First-principles data

| compound | system | method | remark | result |
|---|---|---|---|---|
| amorphous 1:1:2 indium-gallium-zinc oxide | O atom (neighbours Zn at 1.96 Å (which has 4 O), In at 2.03 Å (4 O), In at 2.07 Å (5 O)), no defects, quench #8, broadening = 1 eV, energy calibrated to expt. ZnO peak | LAK with a full core hole on r²SCAN geometries | not checked against measurements; a learned potential made the glass | O K-edge XANES peak height (absolute cross section, peak 1 of 3) 0.76 Mb; O K-edge absorption cross section at the 2nd of 3 peaks 0.82 Mb; photoabsorption cross-section σ at the 3rd of 3 O K-edge peaks 0.35 Mb |
| amorphous InGaZnO4 of low density (4.75 g/cm³) | O atom (neighbours Ga at 1.80 Å (which has 4 O), In at 2.17 Å (5 O), In at 2.29 Å (5 O)), defect-free, quenched sample 6, 1 eV broadening, energy scale calibrated to ZnO's measured peak | r²SCAN with half a core hole | not checked against measurements; a learned potential made the glass | O K-edge XANES peak height (absolute cross section, peak 1 of 3) 1.20 Mb; O K-edge absorption cross section at the 2nd of 3 peaks 0.93 Mb; photoabsorption cross-section σ at the 3rd of 3 O K-edge peaks 0.46 Mb |
| amorphous In-Zn oxide (In:Zn = 5:1) | O atom (neighbours In at 2.18 Å (which has 6 O), In at 2.18 Å (6 O), In at 2.39 Å (6 O), In at 2.50 Å (6 O)), defect-free, quenched sample 2, 1 eV broadening, energy scale calibrated to ZnO's measured peak | r²SCAN with half a core hole | not checked against measurements; a learned potential made the glass | O K-edge XANES peak height (absolute cross section, peak 1 of 3) 1.20 Mb; O K-edge absorption cross section at the 2nd of 3 peaks 0.87 Mb; photoabsorption cross-section σ at the 3rd of 3 O K-edge peaks 0.94 Mb |
| amorphous oxide of In and Zn in the atomic ratio 1:1 | O atom (neighbours Zn at 1.96 Å (which has 4 O), In at 2.09 Å (4 O), In at 2.14 Å (6 O), Zn at 2.22 Å (5 O)), no defects, quench #5, broadening = 1 eV, energy calibrated to expt. ZnO peak | LAK with a full core hole on r²SCAN geometries | not checked against measurements; a learned potential made the glass | O K-edge XANES peak height (absolute cross section, peak 1 of 2) 0.90 Mb; O K-edge absorption cross section at the 2nd of 2 peaks 0.35 Mb |
| amorphous In-Ga oxide (In:Ga = 1:1) | O atom (neighbours Ga at 1.87 Å (which has 4 O), Ga at 2.00 Å (5 O), In at 2.11 Å (4 O), In at 2.56 Å (5 O)), defect-free, quenched sample 5, 1 eV broadening, energy scale calibrated to ZnO's measured peak | LAK with a full core hole on r²SCAN geometries | not checked against measurements; a learned potential made the glass | O K-edge XANES peak height (absolute cross section, peak 1 of 2) 0.81 Mb; O K-edge absorption cross section at the 2nd of 2 peaks 0.89 Mb |
| amorphous oxide of In and Ga in the atomic ratio 1:5 | O atom (neighbours Ga at 1.86 Å (which has 4 O), Ga at 2.03 Å (5 O), Ga at 2.13 Å (5 O), Ga at 2.17 Å (5 O)), no defects, quench #1, broadening = 1 eV, energy calibrated to expt. ZnO peak | r²SCAN with a full core hole | not checked against measurements; a learned potential made the glass | O K-edge XANES peak height (absolute cross section, peak 1 of 4) 1.38 Mb; O K-edge absorption cross section at the 2nd of 4 peaks 0.88 Mb; photoabsorption cross-section σ at the 3rd of 4 O K-edge peaks 0.70 Mb; photoabsorption cross-section σ at O K-edge peak 4 of 4 0.41 Mb |
| amorphous 1:3:2 indium-gallium-zinc oxide | O atom (neighbours Ga at 1.92 Å (which has 4 O), Ga at 2.02 Å (4 O), Zn at 2.04 Å (4 O), Zn at 2.14 Å (4 O)), no defects, quench #8, broadening = 1 eV, energy calibrated to expt. ZnO peak | r²SCAN with half a core hole | not checked against measurements; a learned potential made the glass | O K-edge XANES peak height (absolute cross section, peak 1 of 2) 1.65 Mb; O K-edge absorption cross section at the 2nd of 2 peaks 0.46 Mb |
| amorphous oxide of In and Zn in the atomic ratio 1:5 | O atom (neighbours Zn at 1.92 Å (which has 4 O), Zn at 1.94 Å (4 O), Zn at 2.04 Å (4 O), Zn at 2.11 Å (5 O)), no defects, quench #5, broadening = 1 eV, energy calibrated to expt. ZnO peak | r²SCAN with half a core hole | not checked against measurements; a learned potential made the glass | O K-edge XANES peak height (absolute cross section, peak 1 of 3) 1.02 Mb; O K-edge absorption cross section at the 2nd of 3 peaks 1.01 Mb; photoabsorption cross-section σ at the 3rd of 3 O K-edge peaks 0.54 Mb |
| amorphous In-Ga-Zn oxide (In:Ga:Zn = 5:1:6) | O atom (of a hydroxyl; neighbours In at 2.23 Å (which has 6 O), In at 2.30 Å (6 O), In at 2.48 Å (6 O); H at 0.974 Å; 0.97 Å from the defect) at interstitial H (charge +1; as a hydroxyl; nearest metals In at 2.6 Å, Zn at 2.7 Å, In at 2.8 Å, In at 2.8 Å and Ga at 2.9 Å), 1 eV broadening, energy scale calibrated to ZnO's measured peak | r²SCAN with half a core hole | not checked against measurements; a learned potential made the glass | O K-edge XANES peak height (absolute cross section, peak 1 of 3) 0.91 Mb; O K-edge absorption cross section at the 2nd of 3 peaks 0.88 Mb; photoabsorption cross-section σ at the 3rd of 3 O K-edge peaks 1.33 Mb |
| amorphous In-Ga-Zn oxide (In:Ga:Zn = 2:3:1) | O atom (neighbours Ga at 1.81 Å (which has 4 O), In at 2.14 Å (5 O), In at 2.17 Å (4 O); 3.38 Å from the defect) at an O vacancy (charge 0; the missing O was bonded to 3 In; nearest metals In at 1.8 Å, In at 2.0 Å, In at 2.5 Å, Zn at 3.4 Å and Ga at 3.5 Å), 1 eV broadening, energy scale calibrated to ZnO's measured peak | LAK with a full core hole on r²SCAN geometries | not checked against measurements; a learned potential made the glass | O K-edge XANES peak height (absolute cross section, peak 1 of 3) 0.88 Mb; O K-edge absorption cross section at the 2nd of 3 peaks 0.90 Mb; photoabsorption cross-section σ at the 3rd of 3 O K-edge peaks 0.50 Mb |
| amorphous 1:1:4 indium-gallium-zinc oxide | O atom (of a hydroxyl; neighbours Zn at 1.99 Å (which has 4 O), Ga at 2.01 Å (4 O), Zn at 2.25 Å (4 O); H at 0.992 Å; 0.99 Å from the defect) at interstitial H (charge +1; as a hydroxyl; nearest metals Zn at 2.4 Å, Ga at 2.4 Å, Zn at 2.6 Å, In at 2.7 Å and Ga at 3.3 Å), broadened by 1 eV, energy scale aligned to the experimental peak of ZnO | r²SCAN with half a core hole | not checked against measurements; a learned potential made the glass; includes a lasting rearrangement of the glass | O K-edge XAS cross section at the maximum of the sole peak 1.93 Mb |
| amorphous oxide of Ga and Zn in the atomic ratio 2:1 | O atom (neighbours Ga at 1.82 Å (which has 4 O), Ga at 1.91 Å (4 O), Ga at 1.92 Å (4 O); 1.72 Å from the defect) at an O vacancy (charge +2; the missing O was bonded to 2 Ga and 1 Zn; nearest metals Ga at 1.8 Å, Zn at 2.3 Å, Ga at 2.4 Å, Ga at 3.1 Å and Ga at 3.1 Å), broadened by 1 eV, energy scale aligned to the experimental peak of ZnO | LAK with a full core hole on r²SCAN geometries | not checked against measurements; a learned potential made the glass | O K-edge XANES peak height (absolute cross section, peak 1 of 2) 1.57 Mb; O K-edge absorption cross section at the 2nd of 2 peaks 0.62 Mb |
| amorphous oxide of Ga and Zn in the atomic ratio 1:2 | O atom (neighbours Ga at 1.82 Å (which has 4 O), Ga at 1.89 Å (4 O), Ga at 1.91 Å (4 O); 2.5 Å from the defect) at an O vacancy (charge +2; the missing O was bonded to 2 Ga and 2 Zn; nearest metals Zn at 2.1 Å, Ga at 2.2 Å, Ga at 2.5 Å, Zn at 2.6 Å and Zn at 3.1 Å), broadened by 1 eV, energy scale aligned to the experimental peak of ZnO | r²SCAN with a full core hole | not checked against measurements; a learned potential made the glass; includes a lasting rearrangement of the glass | O K-edge XANES peak height (absolute cross section, peak 1 of 2) 1.28 Mb; O K-edge absorption cross section at the 2nd of 2 peaks 0.56 Mb |
| amorphous oxide of Ga and Zn in the atomic ratio 5:1 | O atom (neighbours Ga at 1.80 Å (which has 4 O), Ga at 1.92 Å (6 O), Zn at 1.95 Å (4 O)), no defects, quench #7, broadening = 1 eV, energy calibrated to expt. ZnO peak | LAK with a full core hole on r²SCAN geometries | not checked against measurements; a learned potential made the glass | O K-edge XANES peak height (absolute cross section, peak 1 of 3) 0.85 Mb; O K-edge absorption cross section at the 2nd of 3 peaks 1.04 Mb; photoabsorption cross-section σ at the 3rd of 3 O K-edge peaks 0.35 Mb |
| amorphous 1:4:1 indium-gallium-zinc oxide | O atom (neighbours Ga at 1.85 Å (which has 4 O), Ga at 1.90 Å (5 O), In at 2.12 Å (6 O); 3.77 Å from the defect) at an O vacancy (charge +2; the missing O was bonded to 2 Ga and 1 Zn; nearest metals Zn at 2.0 Å, Ga at 2.4 Å, Ga at 3.0 Å, Zn at 3.5 Å and In at 3.6 Å), broadened by 1 eV, energy scale aligned to the experimental peak of ZnO | r²SCAN with half a core hole | not checked against measurements; a learned potential made the glass | O K-edge XANES peak height (absolute cross section, peak 1 of 3) 1.04 Mb; O K-edge absorption cross section at the 2nd of 3 peaks 0.76 Mb; photoabsorption cross-section σ at the 3rd of 3 O K-edge peaks 1.10 Mb |
| amorphous 3:2:1 indium-gallium-zinc oxide | O atom (neighbours In at 2.06 Å (which has 5 O), In at 2.07 Å (6 O), In at 2.13 Å (5 O)), no defects, quench #6, broadening = 1 eV, energy calibrated to expt. ZnO peak | r²SCAN with a full core hole | not checked against measurements; a learned potential made the glass | O K-edge XANES peak height (absolute cross section, peak 1 of 3) 0.99 Mb; O K-edge absorption cross section at the 2nd of 3 peaks 0.64 Mb; photoabsorption cross-section σ at the 3rd of 3 O K-edge peaks 0.74 Mb |
| amorphous Ga-Zn oxide (Ga:Zn = 1:5) | O atom (neighbours Zn at 1.87 Å (which has 4 O), Zn at 2.00 Å (4 O), Zn at 2.04 Å (4 O), Zn at 2.05 Å (4 O)), defect-free, quenched sample 7, 1 eV broadening, energy scale calibrated to ZnO's measured peak | r²SCAN with half a core hole | not checked against measurements; a learned potential made the glass | O K-edge XANES peak height (absolute cross section, peak 1 of 4) 0.99 Mb; O K-edge absorption cross section at the 2nd of 4 peaks 0.96 Mb; photoabsorption cross-section σ at the 3rd of 4 O K-edge peaks 0.71 Mb; photoabsorption cross-section σ at O K-edge peak 4 of 4 0.78 Mb |
| amorphous oxide of In and Zn in the atomic ratio 1:3 | O atom (of a hydroxyl; neighbours Zn at 2.04 Å (which has 4 O), Zn at 2.07 Å (4 O), In at 2.31 Å (6 O); H at 1.005 Å; 1.01 Å from the defect) at interstitial H (charge +1; as a hydroxyl; nearest metals Zn at 2.2 Å, Zn at 2.5 Å, In at 2.7 Å, In at 2.8 Å and Zn at 2.8 Å), broadened by 1 eV, energy scale aligned to the experimental peak of ZnO | r²SCAN with a full core hole | not checked against measurements; a learned potential made the glass | O K-edge XAS cross section at the maximum of the sole peak 1.21 Mb |
| amorphous oxide of In and Ga in the atomic ratio 2:1 | O atom (of a hydroxyl; neighbours In at 2.19 Å (which has 6 O), In at 2.34 Å (6 O), In at 2.49 Å (6 O); H at 0.979 Å; 0.98 Å from the defect) at interstitial H (charge +1; as a hydroxyl; nearest metals In at 2.5 Å, In at 2.7 Å, In at 2.7 Å, In at 2.8 Å and In at 2.9 Å), broadened by 1 eV, energy scale aligned to the experimental peak of ZnO | LAK with a full core hole on r²SCAN geometries | not checked against measurements; a learned potential made the glass | O K-edge XANES peak height (absolute cross section, peak 1 of 3) 0.87 Mb; O K-edge absorption cross section at the 2nd of 3 peaks 0.95 Mb; photoabsorption cross-section σ at the 3rd of 3 O K-edge peaks 1.03 Mb |
| amorphous 10:1:1 indium-gallium-zinc oxide | O atom (neighbours Ga at 1.85 Å (which has 4 O), Zn at 2.07 Å (5 O), In at 2.12 Å (4 O); 3.01 Å from the defect) at an O vacancy (charge 0; the missing O was bonded to 3 In and 1 Ga; nearest metals Ga at 1.7 Å, In at 1.9 Å, In at 2.4 Å, In at 2.9 Å and In at 3.5 Å), broadened by 1 eV, energy scale aligned to the experimental peak of ZnO | r²SCAN with half a core hole | not checked against measurements; a learned potential made the glass | O K-edge XANES peak height (absolute cross section, peak 1 of 3) 1.11 Mb; O K-edge absorption cross section at the 2nd of 3 peaks 1.11 Mb; photoabsorption cross-section σ at the 3rd of 3 O K-edge peaks 0.55 Mb |
| amorphous In-Zn oxide (In:Zn = 2:1) | O atom (of a hydroxyl; neighbours Zn at 2.02 Å (which has 4 O), Zn at 2.09 Å (4 O), In at 2.33 Å (6 O); H at 0.967 Å; 0.97 Å from the defect) at interstitial H (charge +1; as a hydroxyl; nearest metals Zn at 2.4 Å, Zn at 2.5 Å, Zn at 2.5 Å, In at 2.8 Å and Zn at 2.9 Å), 1 eV broadening, energy scale calibrated to ZnO's measured peak | r²SCAN with a full core hole | not checked against measurements; a learned potential made the glass | O K-edge XANES peak height (absolute cross section, peak 1 of 2) 1.07 Mb; O K-edge absorption cross section at the 2nd of 2 peaks 1.01 Mb |
| amorphous oxide of In and Zn in the atomic ratio 1:2 | O atom (neighbours In at 2.04 Å (which has 5 O), Zn at 2.06 Å (5 O), Zn at 2.12 Å (4 O), In at 2.13 Å (5 O)), no defects, quench #2, broadening = 1 eV, energy calibrated to expt. ZnO peak | r²SCAN with half a core hole | not checked against measurements; a learned potential made the glass | O K-edge XANES peak height (absolute cross section, peak 1 of 3) 0.86 Mb; O K-edge absorption cross section at the 2nd of 3 peaks 1.04 Mb; photoabsorption cross-section σ at the 3rd of 3 O K-edge peaks 0.54 Mb |
| amorphous 2:2:1 indium-gallium-zinc oxide | O atom (of a hydroxyl; neighbours Ga at 1.97 Å (which has 5 O), Ga at 1.99 Å (5 O), Zn at 2.37 Å (5 O); H at 0.990 Å; 0.99 Å from the defect) at interstitial H (charge +1; as a hydroxyl; nearest metals Ga at 2.3 Å, Ga at 2.5 Å, Ga at 2.5 Å, In at 2.6 Å and Zn at 3.0 Å), broadened by 1 eV, energy scale aligned to the experimental peak of ZnO | LAK with a full core hole on r²SCAN geometries | not checked against measurements; a learned potential made the glass | O K-edge XANES peak height (absolute cross section, peak 1 of 2) 1.27 Mb; O K-edge absorption cross section at the 2nd of 2 peaks 0.42 Mb |
| amorphous 1:2:1 indium-gallium-zinc oxide | O atom (neighbours Ga at 1.83 Å (which has 5 O), Ga at 1.92 Å (5 O), In at 2.27 Å (6 O), In at 2.50 Å (6 O)), no defects, quench #7, broadening = 1 eV, energy calibrated to expt. ZnO peak | LAK with a full core hole on r²SCAN geometries | not checked against measurements; a learned potential made the glass | O K-edge XANES peak height (absolute cross section, peak 1 of 4) 1.17 Mb; O K-edge absorption cross section at the 2nd of 4 peaks 0.67 Mb; photoabsorption cross-section σ at the 3rd of 4 O K-edge peaks 0.77 Mb; photoabsorption cross-section σ at O K-edge peak 4 of 4 0.66 Mb |
| amorphous oxide of In and Ga in the atomic ratio 1:2 | O atom (neighbours Ga at 1.84 Å (which has 4 O), Ga at 1.84 Å (4 O), Ga at 1.89 Å (5 O)), no defects, quench #3, broadening = 1 eV, energy calibrated to expt. ZnO peak | r²SCAN with a full core hole | not checked against measurements; a learned potential made the glass | O K-edge XANES peak height (absolute cross section, peak 1 of 2) 1.33 Mb; O K-edge absorption cross section at the 2nd of 2 peaks 0.34 Mb |
| amorphous In-Ga-Zn oxide (In:Ga:Zn = 1:3:6) | O atom (neighbours Ga at 1.94 Å (which has 4 O), Zn at 1.96 Å (4 O), Zn at 1.97 Å (4 O), Zn at 2.01 Å (3 O); 2.57 Å from the defect) at an O vacancy (charge +2; the missing O was bonded to 4 Zn; nearest metals Zn at 2.4 Å, Zn at 2.8 Å, Zn at 3.0 Å, Zn at 3.1 Å and Ga at 3.6 Å), 1 eV broadening, energy scale calibrated to ZnO's measured peak | LAK with a full core hole on r²SCAN geometries | not checked against measurements; a learned potential made the glass; includes a lasting rearrangement of the glass | O K-edge XANES peak height (absolute cross section, peak 1 of 4) 0.94 Mb; O K-edge absorption cross section at the 2nd of 4 peaks 0.98 Mb; photoabsorption cross-section σ at the 3rd of 4 O K-edge peaks 0.95 Mb; photoabsorption cross-section σ at O K-edge peak 4 of 4 0.43 Mb |
| amorphous In-Ga-Zn oxide (In:Ga:Zn = 3:1:2) | O atom (neighbours In at 2.12 Å (which has 5 O), Zn at 2.15 Å (4 O), In at 2.17 Å (6 O), In at 2.29 Å (6 O)), defect-free, quenched sample 6, 1 eV broadening, energy scale calibrated to ZnO's measured peak | r²SCAN with a full core hole | not checked against measurements; a learned potential made the glass | O K-edge XANES peak height (absolute cross section, peak 1 of 2) 1.13 Mb; O K-edge absorption cross section at the 2nd of 2 peaks 0.69 Mb |
| amorphous In-Ga-Zn oxide (In:Ga:Zn = 2:1:3) | O atom (neighbours Zn at 1.90 Å (which has 4 O), Zn at 1.92 Å (5 O), In at 2.17 Å (6 O), Zn at 2.50 Å (5 O)), defect-free, quenched sample 1, 1 eV broadening, energy scale calibrated to ZnO's measured peak | LAK with a full core hole on r²SCAN geometries | not checked against measurements; a learned potential made the glass | O K-edge XANES peak height (absolute cross section, peak 1 of 3) 0.68 Mb; O K-edge absorption cross section at the 2nd of 3 peaks 0.78 Mb; photoabsorption cross-section σ at the 3rd of 3 O K-edge peaks 0.38 Mb |
| amorphous Ga-Zn oxide (Ga:Zn = 1:1) | O atom (neighbours Ga at 1.81 Å (which has 4 O), Ga at 1.81 Å (4 O), Zn at 2.07 Å (4 O); 3.29 Å from the defect) at an O vacancy (charge +2; the missing O was bonded to 2 Ga and 1 Zn; nearest metals Ga at 1.6 Å, Ga at 2.0 Å, Zn at 2.0 Å, Zn at 3.0 Å and Zn at 3.4 Å), 1 eV broadening, energy scale calibrated to ZnO's measured peak | LAK with a full core hole on r²SCAN geometries | not checked against measurements; a learned potential made the glass; includes a lasting rearrangement of the glass | O K-edge XANES peak height (absolute cross section, peak 1 of 2) 1.11 Mb; O K-edge absorption cross section at the 2nd of 2 peaks 0.42 Mb |
| amorphous 2:1:1 indium-gallium-zinc oxide | O atom (neighbours Ga at 1.83 Å (which has 4 O), Zn at 2.00 Å (4 O), Zn at 2.04 Å (4 O), In at 2.22 Å (5 O)), no defects, quench #7, broadening = 1 eV, energy calibrated to expt. ZnO peak | r²SCAN with a full core hole | not checked against measurements; a learned potential made the glass | O K-edge XANES peak height (absolute cross section, peak 1 of 3) 0.86 Mb; O K-edge absorption cross section at the 2nd of 3 peaks 1.21 Mb; photoabsorption cross-section σ at the 3rd of 3 O K-edge peaks 0.61 Mb |
| amorphous In-Ga-Zn oxide (In:Ga:Zn = 4:2:3) | mean spectrum of 48 random O atoms, defect-free, 1 eV broadening, energy scale calibrated to ZnO's measured peak | r²SCAN with a full core hole | not checked against measurements; a learned potential made the glass | O K-edge XAS cross section at the maximum of the sole peak 0.89 Mb |
| amorphous 2:1:2 indium-gallium-zinc oxide | O atom (neighbours Ga at 1.84 Å (which has 4 O), Zn at 2.01 Å (4 O), Zn at 2.07 Å (4 O), In at 2.21 Å (6 O)), no defects, quench #6, broadening = 1 eV, energy calibrated to expt. ZnO peak | r²SCAN with half a core hole | not checked against measurements; a learned potential made the glass | O K-edge XANES peak height (absolute cross section, peak 1 of 2) 1.27 Mb; O K-edge absorption cross section at the 2nd of 2 peaks 1.33 Mb |